Simulation summary

ReTiSe₄ in P6̄m2 / DFT-LDA / D(E) averaged from about 0.2 eV below to about 0.2 eV above EF: 0.755 states/eV per atom / maximum spin magnetic moment on a single atom: 0.000 μ_B
MoTiN₂ in P6̄m2, fixed ZrMoN₂ cell / r2SCAN meta-GGA / D(E) averaged from about 0.2 eV below to about 0.2 eV above EF: 0.530 states/eV per atom / mean carrier speed at the Fermi energy: 1.983 10⁵ m/s
nickel bismuthide (NiBi) in Fm3̄m, fixed CuBi cell / DFT (PBE) / D(E) averaged from about 0.2 eV below to about 0.2 eV above EF: 0.705 states/eV per atom / mean carrier speed at the Fermi energy: 7.776 10⁵ m/s / maximum spin magnetic moment on a single atom: 0.000 μ_B
TiWCSi in R3m / r2SCAN meta-GGA / D(E) averaged from about 0.2 eV below to about 0.2 eV above EF: 0.692 states/eV per atom / mean carrier speed at the Fermi energy: 3.931 10⁵ m/s